the reaction CF2C(O)O* → CF2* + CO2* on Rh(100) by optB88-vdW//rev-vdW-DF2 (remark: not checked against measurements) => reaction energy relative to isolated adsorbed species, without coadsorbate interactions -0.29 eV
reaction Ir(EtCp)(cod)* + O* → Ir(cod)* + cyclo[C(CH2CH3)(O)CHCHCHCH]* on Ir(211), cod: 1,5-cyclooctadiene by rev-vdW-DF2 (remark: this method puts whole depositions too far uphill; an adsorbate's ring lies on the surface, and has nearly left its metal) => reaction energy relative to isolated adsorbed species, without coadsorbate interactions -0.74 eV